DFT results

crystal  case  method  remark  ⁶⁷Zn isotropic hf coupling [MHz]  smallest-magnitude ⁶⁷Zn A-tensor principal component [MHz]  ⁶⁷Zn hyperfine tensor eigenvalue of second-largest magnitude [MHz]  largest-magnitude principal value of the ⁶⁷Zn hyperfine tensor [MHz]
a-InGaZnO (In:Ga:Zn = 1:3:6)  Zn atom (neighbours O at 1.96, 2.01, 2.16 and 2.20 Å; H at 1.73 Å; nearest metal Ga at 3.09 Å; 1.73 Å from the defect) at an O vacancy with one H 2.3 Å away (charge 0; as H on metal; the missing O was bonded to 1 Ga and 2 Zn; the metals nearest to the vacant site are Ga at 1.7 Å, Zn at 1.8 Å, Zn at 2.2 Å, Zn at 2.6 Å and Ga at 3.2 Å)  DFT (r2SCAN)  not checked against measurements; a learned potential made the glass; the isotropic part lacks core polarization; this form is never the stable one in HSE06  38.7  33.4  35.2  47.5
amorphous Ga-Zn oxide (Ga:Zn = 1:2)  Zn atom (neighbours O at 2.00, 2.13 and 2.14 Å; H at 1.65 Å; nearest metal Zn at 2.81 Å; 1.65 Å from the defect) at an O vacancy holding one H (charge 0; as H on metal; the missing O was bonded to 1 Ga and 2 Zn; nearest metals Zn at 1.7 Å, Ga at 1.9 Å, Zn at 2.3 Å, Zn at 3.2 Å and Zn at 3.4 Å)  LAK on r2SCAN geometries  not checked against measurements; a learned potential made the glass; it may ionize in a larger cell; the isotropic part lacks core polarization; this form is never the stable one in HSE06  -9.8  -1.2  -11.4  -16.9
amorphous In-Ga-Zn oxide (In:Ga:Zn = 3:2:1)  Zn atom (neighbours O at 1.98, 2.01, 2.09 and 2.28 Å; H at 1.74 Å; nearest metal Ga at 3.19 Å; 1.74 Å from the defect) at an O vacancy with one H 2.8 Å away (charge 0; as H on metal; the missing O was bonded to 1 In, 1 Ga and 2 Zn; the metals nearest to the vacant site are Ga at 2.0 Å, In at 2.0 Å, Zn at 2.2 Å, Zn at 2.5 Å and In at 3.6 Å)  HSE06 on r2SCAN geometries  not checked against measurements; a learned potential made the glass; it may ionize in a larger cell; the isotropic part lacks core polarization; this form is never the stable one in HSE06  -15.2  -12.7  -15.2  -17.8